Calculated properties

amorphous Al2O3 with 7.2 OH/nm², reaction C3H4F3S* + H* → CF3C2H4SH at a full inhibitor layer of CF3C2H4SH (bound by CF3C2H4SH + OH* → C3H4SF3* + H2O; 2.7 per nm²), surface cell area 1.11 nm²
functional: transition-state theory on ωB97M-V//r²SCAN+rVV10
remark: r2SCAN+rVV10 missed its lab check on layers' densities and losses; one patch of a glass that a learned potential made; the slab has a lower form
Arrhenius activation energy of the forward reaction (250 °C): 0.25 eV
log10 of the rate constant of the forward reaction in s⁻¹ (250 °C): 10.5
log10 of the reverse rate constant in s⁻¹ (250 °C): 12.1
Arrhenius activation energy of desorption of the gaseous product (250 °C): 0.82 eV
log10 of the rate constant of desorption of the gaseous product in s⁻¹ (250 °C): 10.6

amorphous SiO2 with 4.1 OH/nm², reaction C8H11O2Si* + H* → C6H6 + C2H6O2Si* at a full inhibitor layer of trimethoxy(phenyl)silane (bound by SiPh(OMe)3 + H* → SiC8H11O2* + CH4O; 2.1 per nm²), surface cell area 1.45 nm²
functional: transition-state theory on rev-vdW-DF2//r²SCAN+rVV10
remark: r2SCAN+rVV10 missed its lab check on layers' densities and losses; one patch of a glass that a learned potential made; the slab has a lower form
Arrhenius activation energy of the forward reaction (250 °C): 1.66 eV
log10 of the rate constant of the forward reaction in s⁻¹ (250 °C): -3.5
log10 of the reverse rate constant in s⁻¹ (250 °C): -13.0
Arrhenius activation energy of desorption of the gaseous product (250 °C): 0.32 eV
log10 of the rate constant of desorption of the gaseous product in s⁻¹ (250 °C): 11.8

amorphous HfO2 with 6.7 OH/nm², reaction C2H5S* + H* → EtSH at a full inhibitor layer of ethanethiol (bound by EtSH + OH* → C2H5S* + H2O; 3.3 per nm²), surface cell area 1.19 nm²
functional: transition-state theory on HSE06-D3(BJ)//r²SCAN+rVV10
remark: r2SCAN+rVV10 missed its lab check on layers' densities and losses; one patch of a glass that a learned potential made; the reference surface relaxed to a lower form
Arrhenius activation energy of the forward reaction (250 °C): 0.80 eV
log10 of the rate constant of the forward reaction in s⁻¹ (250 °C): 4.9
log10 of the reverse rate constant in s⁻¹ (250 °C): 12.4
Arrhenius activation energy of desorption of the gaseous product (250 °C): 1.52 eV
log10 of the rate constant of desorption of the gaseous product in s⁻¹ (250 °C): 2.7